First-principles data

AgF (space group P63/mmc, No. 194); HSE; calculated least direct gap: 2.08 eV [experimental value: AgF (Fm-3m): smallest direct gap = 4.63 eV (single crystal, direct transition at zone centre)]
CuCd2GaSe4 (space group I-42m, No. 121); r2SCANh; calculated least direct gap: 1.23 eV; density: 5.58 g/cm³; energy above competing phases: 21 meV/atom